| crystal | symmetry | functional | remark | energy of mixing from Sc2BiS and Sc2SbS in the R-3m structure [meV/atom] |
|---|---|---|---|---|
| Sc6Bi2SbS3 | C2/m | DFT-LDA | doubtful: it includes the strain energy of another functional's geometry | 2.134 |